DFT results

[PBEsol ΔSCF on r2SCAN+rVV10 geometries] clean (110)-oriented In0.5Ga0.5As surface, surface In atom (bonded to 3 As, and to I of the adsorbate; 0.3 Å below the adsorbate-free surface's top heavy atom) beside reacted SiH2I2 (split into H2ISi (on As) and I (on In)), adsorbate coverage of 0.69 per nm² (remark: its lab check passed, but had no case like this; the alloy is an ordered stand-in; its calibration, in a metal, may not carry over; other products may be lower): BE(In 3d5/2) relative to E_vac of the surface prior to adsorption (single-line experimental calibration) = 449.11 eV
[HSE06 ΔSCF on r2SCAN+rVV10 geometries] In2O3(111) (bixbyite, clean surface), surface In atom (bonded to 5 O, and to F of the adsorbate; 0.8 Å below the adsorbate-free surface's top heavy atom; one of 2 alike) beside reacted F2 (split into 2 × F (on In)), adsorbate coverage of 0.56 per nm² (remark: its lab check passed, but had no case like this; its calibration, in a metal, may not carry over; other products may be lower): BE(In 3d5/2) relative to E_vac of the surface prior to adsorption (single-line experimental calibration) = 449.32 eV
[HSE06 ΔSCF on r2SCAN+rVV10 geometries] α-cristobalite SiO2(101) with 4.9 single silanols per nm², In atom (bonded to 3 Br, and to O of the surface) of intact adsorbed InBr3, coverage 0.61 per nm² (remark: its lab check passed, but had no case like this; its calibration, in a metal, may not carry over): BE(In 3d5/2) relative to E_vac of the surface prior to adsorption (single-line experimental calibration) = 451.69 eV